Computed values

N2 Ta1 Y1 in P6$_{3}$/mmc, no. 194, compare: mixture by LDA -> V$_{LDA}$ 11.59 Å³ per atom, E$_{f}$ (LDA) -1.848 eV/atom
Cr4 Ge1 Pt3 in P4/mmm, no. 123 by PBE -> net magnetic moment μ 0.00 μB/atom